Calculated properties

| crystal | symmetry | system | theory | remark | result |
|---|---|---|---|---|---|
| CoNiC2 | Pm | - | r2SCAN | - | formation enthalpy 0.65 eV atom⁻¹ |
| Cs2MgGe | Cmcm | on the lattice of Cs2MgPb | MACE-MPA-0 (machine-learned potential) | - | bulk modulus 5 GPa |
| orthorhombic Ni2PtCoSi4 | Amm2 | Amm2 order with 60% unlike pairs | HISS | - | calculated electronic band gap 0.00 eV |
| Sc3Hf2N4 | R-3m | - | r²SCAN+D3(BJ)-ATM | - | N(E) within ~0.2 eV of EF 0.315 states/eV per atom |
| rhombohedral ZnMgSSe | R3m | -2% biaxial strain in the (10-10) plane | PBEsol | - | V/N 22.0 Å³ per atom |
| rhombohedral ZrPbAl2O6 | R3 | R3 order with 54% unlike pairs | r2SCAN | - | energy difference ΔE with respect to the R3 arrangement having 100% dissimilar-atom pairs 18.08 meV atom⁻¹ |
| orthorhombic VWSe4 | Cmm2 | on the lattice of WMoSe4 | r²SCAN+rVV10 | - | N(E) within ~0.2 eV of EF 0.488 states/eV per atom |
| hexagonal MoWSe4 | P-6m2 | P-6m2 order with 0% unlike pairs | GFN1-xTB (tight binding) | doubtful: it relaxed to a cell whose proportions differ from the given one's by over 8% | V/N 19.3 Å³ per atom |
| Hf3Mn3Ru4Ir2 | P4/mmm | - | PBEsol | - | bulk modulus 218 GPa |
| triclinic C4H8N3O4P | P1 | at 4.5 GPa | r²SCAN+D3(BJ) | doubtful | direction-averaged hole mass mh (harmonic mean) 3.208 m_e |
| Ti2Si2CrC5 | P3m1 | - | HSE06 | - | largest single-site spin moment (m_max) 2.379 μ_B |
| orthorhombic lutetium fluoride | Pmmn | on the lattice of LaF3 | PBEsol | - | ⟨dNN⟩ 2.276 angstrom; mean distance between the lutetium site and the 10 closest atoms 2.486 angstrom |